When a free-standing (201) film of 12 cation layers cut from antipolar orthorhombic (Pbca) ZrO2 (indexed on a 10.1 × 5.3 × 5.1 Å cell, bare) is calculated with r2SCAN+rVV10 (remark: not checked against measurements), the effective coordination number in cation layer 1 (counted from the surface, mean of both faces) is 4.8, the effective coordination number in cation layer 2 (counted from the surface, mean of both faces) is 6.5, the effective coordination number in cation layer 3 (counted from the surface, mean of both faces) is 6.8, the effective coordination number in cation layer 4 (counted from the surface, mean of both faces) is 6.8, the effective coordination number in cation layer 5 (counted from the surface, mean of both faces) is 6.8 and the effective coordination number in cation layer 6 (counted from the surface, mean of both faces) is 6.9.
When a free-standing (110) film of 8 cation layers cut from polar orthorhombic (Pca21) Hf0.5Zr0.5O2 (polar axis c, Hf and Zr in alternate planes, with 1 × (O added as a peroxide) on each face per 37 Å² cell) is calculated with r2SCAN+rVV10 (remark: not checked against measurements), the effective coordination number in cation layer 1 (counted from the surface, mean of both faces) is 5.9, the effective coordination number in cation layer 2 (counted from the surface, mean of both faces) is 6.3, the effective coordination number in cation layer 3 (counted from the surface, mean of both faces) is 6.8 and the effective coordination number in cation layer 4 (counted from the surface, mean of both faces) is 6.8.